- a free-standing (011) film of 4 cation layers cut from polar orthorhombic (Pca21) Hf0.5Zr0.5O2, polar axis c, Hf and Zr in alternate planes, with 1 × (OH⁻ added on the positive face and H⁺ added on the negative face) per 37 Å² cell: HSE06 on r2SCAN+rVV10 geometries (remark: not checked against measurements; sensitive to the arrangement of H; the k-mesh can miss a band edge) ionisation energy (polarization's positive face) 7.88 eV, ionisation energy (polarization's negative face) 6.61 eV, electron affinity (polarization's positive face) 2.67 eV, electron affinity (polarization's negative face) 1.41 eV, calculated band gap (counting any surface states) 5.20 eV
- a free-standing (111) film of 5 cation layers cut from polar orthorhombic (Pca21) HfO2, polar axis c, in-plane lattice relaxed, with areas as cut, bare: one-shot HSE06 on r2SCAN+rVV10 orbitals and geometries (remark: not checked against measurements; the k-mesh can miss a band edge) ionisation energy (polarization's positive face) 5.71 eV, ionisation energy (polarization's negative face) 8.11 eV, electron affinity (polarization's positive face) 1.70 eV, electron affinity (polarization's negative face) 4.10 eV, calculated band gap (counting any surface states) 4.01 eV
- unsupported (010) nanosheet comprising 6 cationic layers of orthorhombic Pca21-ZrO2, polar axis ∥ c, surface O-to-F exchange (2 F per O) at a coverage of 1 exchanged O per 27 Å² on each face: one-shot HSE06 on r2SCAN+rVV10 orbitals and geometries (remark: this method missed its lab check; the k-mesh can miss a band edge) ionisation energy (from the bulk band edge, mean of both faces) 9.61 eV